DFT results

At the MACE-MPA-0 (machine-learned potential) level, RuPI [P-6m2] (remark: doubtful: it includes the strain energy of another functional's geometry) shows an enthalpy of formation of 0.06 eV/atom.

According to RPBE, Nb3Co3Ge2Si [P-6] has a DOS within ~0.2 eV of E_F of 0.842 states/eV per atom, a degree of spin polarisation around E_F of -20.94 % and a highest spin magnetic moment among all atomic sites of 0.232 μ_B.

According to DFT-PBE, NaCoZr2Cl11 [C2/m] has an enthalpy of formation of -1.48 eV/atom.

According to GFN1-xTB (tight binding), CSi3 [P3m1] has a bulk modulus B of 115 GPa.

According to DFT-r2SCAN, GeSiO4 [Cc] has an enthalpy of formation of -2.39 eV/atom.

At the PET-OMAD-S+D3(BJ) (machine-learned potential) level, InGaN2 [R-3m] shows a modulus of rigidity (Hill average) of 105.7 GPa, a Young's modulus E in the Hill approximation of 270.3 GPa, an elastic stiffness c11 of 354.2 GPa, an elastic stiffness c12 of 154.0 GPa, an elastic stiffness c13 of 103.3 GPa and an elastic stiffness c33 of 400.3 GPa.

At the mBJ level, Pb2HfZrO6 [P4/mmm] (remark: doubtful) shows an average electron effective mass of 0.35 m₀.

According to DFT-PBEsol, MgCdS2 [R3m] (-2% (0001) biaxial strain) (remark: without LO-TO splitting) has a highest phonon wavenumber at q = 0 (without LO–TO splitting) of 343 cm-1.

At the MACE-MPA-0 (machine-learned potential) level, SnSiO3 [Pm-3m] shows an enthalpy of formation of -1.82 eV/atom.

According to PET-MAD-S 1.6+D3(BJ) (machine-learned potential), In3NPAs [Imm2] (under +6.75% shear between [010] and [001]) has a ΔE vs. the undeformed cell of 14.17 meV/atom and a stress in shear of 2.969 GPa.

At the DFT-PBE level, Ruddlesden-Popper Sr2ZrO4 [I4/mmm] (at 4 GPa) shows a calculated minimum direct band gap of 3.375 eV.

According to DFT-r2SCAN, Cd5ZnO6 [P-3m1] (at 10 GPa) has a calculated minimum direct band gap of 0.324 eV.